Computed values

| crystal | space group | functional | result |
|---|---|---|---|
| Ba-Rh compound Ba₅Rh₃ | P6₃/mcm | r2SCAN | average volume of barium atoms by Bader partitioning 29.8 Å3; average volume of rhodium atoms by Bader partitioning 36.0 Å3 |
| Cr-Co-Ni compound CrCo₂Ni | R3̄m | r2SCAN | average volume of chromium atoms by Bader partitioning 9.9 Å3; average volume of cobalt atoms by Bader partitioning 11.4 Å3; average volume of nickel atoms by Bader partitioning 11.7 Å3 |
| Zr₈Sn₄CN₃ | P3̄m1 | r2SCAN | average volume of zirconium atoms by Bader partitioning 14.4 Å3; average volume of tin atoms by Bader partitioning 27.9 Å3; average volume of carbon atoms by Bader partitioning 14.5 Å3; average volume of nitrogen atoms by Bader partitioning 12.8 Å3 |
| C₂₄H₂₃NO₅S | P1 | r²SCAN+rVV10 | average volume of carbon atoms by Bader partitioning 9.7 Å3; average volume of hydrogen atoms by Bader partitioning 6.2 Å3; average volume of oxygen atoms by Bader partitioning 17.2 Å3; average volume of nitrogen atoms by Bader partitioning 13.2 Å3; average volume of sulfur atoms by Bader partitioning 27.8 Å3 |
| Mg-Pt-Au-Zn compound MgPtAuZn | I4̄m2 | r2SCAN | average volume of magnesium atoms by Bader partitioning 5.2 Å3; average volume of platinum atoms by Bader partitioning 22.8 Å3; average volume of gold atoms by Bader partitioning 21.7 Å3; average volume of zinc atoms by Bader partitioning 12.3 Å3 |
| Ba-Ga-Sn compound Ba₃Ga₄Sn₇ | C2/m | r2SCAN | average volume of barium atoms by Bader partitioning 27.8 Å3; average volume of gallium atoms by Bader partitioning 23.7 Å3; average volume of tin atoms by Bader partitioning 31.4 Å3 |
| Hf-Zr-Ni compound HfZrNi₄ | F4̄3m | r2SCAN | average volume of hafnium atoms by Bader partitioning 13.9 Å3; average volume of zirconium atoms by Bader partitioning 13.5 Å3; average volume of nickel atoms by Bader partitioning 13.6 Å3 |
| LaY2MgAu4 | R-3m | r2SCAN | average volume of lanthanum atoms by Bader partitioning 22.5 Å3; average volume of yttrium atoms by Bader partitioning 15.7 Å3; average volume of magnesium atoms by Bader partitioning 6.7 Å3; average volume of gold atoms by Bader partitioning 31.2 Å3 |
| K₅SbO₅ | C2 | r2SCAN | average volume of potassium atoms by Bader partitioning 20.5 Å3; average volume of antimony atoms by Bader partitioning 11.8 Å3; average volume of oxygen atoms by Bader partitioning 17.9 Å3 |
| V-W-Mo compound V₅W₅Mo₂ | C2/m | r2SCAN | average volume of vanadium atoms by Bader partitioning 10.8 Å3; average volume of tungsten atoms by Bader partitioning 18.1 Å3; average volume of molybdenum atoms by Bader partitioning 16.2 Å3 |
| C12H20Cl2N2O2Pd | P21 | r²SCAN+rVV10 | average volume of nitrogen atoms by Bader partitioning 11.8 Å3; average volume of hydrogen atoms by Bader partitioning 6.6 Å3; average volume of palladium atoms by Bader partitioning 19.2 Å3; average volume of carbon atoms by Bader partitioning 8.0 Å3; average volume of oxygen atoms by Bader partitioning 15.4 Å3; average volume of chlorine atoms by Bader partitioning 30.8 Å3 |
| Cu₃(SeO₃)₂Br₂ | C2/m | r²SCAN+U+rVV10 | average volume of copper atoms by Bader partitioning 10.8 Å3; average volume of selenium atoms by Bader partitioning 16.3 Å3; average volume of bromine atoms by Bader partitioning 34.5 Å3; average volume of oxygen atoms by Bader partitioning 12.6 Å3 |
| TiNbGe | P4/nmm | r2SCAN | average volume of titanium atoms by Bader partitioning 11.8 Å3; average volume of niobium atoms by Bader partitioning 16.6 Å3; average volume of germanium atoms by Bader partitioning 20.8 Å3 |
| Sr-Ga-Al-Sn compound Sr₂Ga₃Al₄Sn | P4̄m2 | r2SCAN | average volume of strontium atoms by Bader partitioning 19.9 Å3; average volume of gallium atoms by Bader partitioning 29.9 Å3; average volume of aluminum atoms by Bader partitioning 15.5 Å3; average volume of tin atoms by Bader partitioning 33.6 Å3 |
| KNaPtF6 | P312 | r2SCAN | average volume of potassium atoms by Bader partitioning 20.5 Å3; average volume of sodium atoms by Bader partitioning 8.3 Å3; average volume of platinum atoms by Bader partitioning 12.4 Å3; average volume of fluorine atoms by Bader partitioning 17.0 Å3 |
| Ca-Ag compound CaAg₂ | Imma | r2SCAN | average volume of calcium atoms by Bader partitioning 15.1 Å3; average volume of silver atoms by Bader partitioning 27.0 Å3 |